Simulation summary

Ca8Si19O40F12 in P1
functional: r2SCAN
V/N: 14.0 A^3/atom

niobium boride Nb3B4 in Immm
functional: phonons alone in r2SCAN, at 300 K
r2SCAN electron mean free path at 300 K: 11.4 nm

SrPd3Zn2 intermetallic in P6/mmm
functional: r2SCAN
mass density: 8.15 g/cc
energy relative to competing phases: -35 meV/atom
cohesive energy (E_coh): 3.52 eV atom⁻¹
DOS at the Fermi level: 0.27 per eV per atom

technetium antimonide Tc3Sb7 in Im-3m
functional: r2SCAN
V/N: 21.4 A^3/atom

Pb2NbMoSe4 in Pmm2
functional: rev-vdW-DF2
mass density: 7.96 g/cc
energy relative to competing phases: 26 meV/atom
DOS at the Fermi level: 0.26 per eV per atom

rubidium copper palladium telluride RbCuPdTe5 in P21/m, temperature: 300, bands: hse06, carriers: electrons, doping: 19
functional: AMSET (r2SCAN's bands fitted to HSE06's, with spin-orbit coupling)
μ_n at 300 K from AMSET: 21 cm2/V·s
second-best-axis μ_n at 300 K computed with AMSET: 19 cm2/V·s
fraction of electron scattering due to polar phonons in the pure crystal at 300 K: 99 %
Fröhlich scattering rate for electrons in the pristine material at 300 K: 98.2 per ps
AMSET-calculated mobility at 300 K for an electron concentration of 10¹⁹ cm⁻³: 41 cm2/V·s
electrical conductivity σ calculated with AMSET for 10¹⁹ cm⁻³ electron doping at 300 K: 66 S/cm

TlKCsAsS3 in P1
functional: r2SCAN+rVV10
magnetization M: 0.00 μB/atom

neodymium osmium iridium boride NdOs2Ir2B4 in P-4
functional: r2SCAN+rVV10
mass density: 13.80 g/cc
energy relative to competing phases: 47 meV/atom
DOS at the Fermi level: 0.28 per eV per atom

LaAl4 intermetallic in I4/mmm
functional: r2SCAN
E_form: -0.38 eV atom⁻¹
observed: LaAl4 (phase not stated): formation enthalpy -42.2 kcal/mol, or -0.366 eV/atom (298 K)

ordered CaIn1.5Al0.5 in P3m1
functional: r2SCAN
E_form: -0.52 eV atom⁻¹

NiSiP4 in P2/m
functional: r2SCAN
energy relative to competing phases: 48 meV/atom
DOS at the Fermi level: 0.24 per eV per atom

TiMo2Al intermetallic in Fm-3m
functional: r2SCAN, from the Fermi surface
mean plasma energy ħω_p: 5.27 eV

ordered Hg0.5Zn0.5I2 in Pban
functional: r2SCAN
highest hole effective mass in any crystal direction: 1.72 mₑ
splitting between the top two valence bands at the VBM: 0.02 eV
smallest vertical gap to the next band up among states near the conduction band edge: 0.54 eV
smallest separation ΔE_min to the next band for near-edge hole states: 0.00 eV
splitting between the spin-up and spin-down conduction band minima: 0.00 eV
energy separation between the VBM and the opposite-spin valence band edge: 0.00 eV

ThAsTe in P4/nmm
functional: r2SCAN+rVV10, for the best-conducting or the mean polarisation
remark: above a zero of ε1 at 1.54 eV that is too damped to count
lowest plasmon energy ħω_p (highest-conductivity or averaged polarization): 16.33 eV

full-Heusler BiAuSr2
functional: r2SCAN+rVV10
computed band gap: 0.62 eV

petedunnite (ZnCaSi2O6) in C2/c
functional: r2SCAN
electron band mass: 0.43 mₑ